1. Ga₄Ag₃PdSrBa in No. 24: HSE06 hybrid DFT (remark: doubtful: the cells may differ in a second way, such as a distortion that only some of them made, so their differences needn't come from the stated change) mixing enthalpy with respect to P-4m2 Ba₂PdAg₃Ga₄ and P-4m2 Sr₂PdAg₃Ga₄ -3.882 meV atom⁻¹